compound & symmetry & measured & theory & density [g/cm³] & energy above competing phases [meV/atom] & cohesive energy [eV/atom] \\
\hline
Mg2BaF6 & P4/mmm, tetragonal & - & r2SCAN & 3.84 & 44 & 5.11 \\
chalcopyrite zinc silicon phosphide & - & density = 3.39 g/cm³ (X-ray) & r²SCAN+rVV10 & 3.44 & -161 & 3.80 \\